Computed values

compound & space group & case & theory & remark & result \\
\hline
Ca$_{4}$La$_{2}$As$_{3}$O$_{2}$ & I4/mmm, #139 & neutral hydrogen interstitial, 44-atom supercell & MGGAC & doubtful & density of states within about 0.4 eV of the Fermi energy 0.188 states/eV per atom \\
Ba$_{2}$HfZrF$_{12}$ & C222, #21 & - & LDA & - & calculated band-gap energy 6.6 eV \\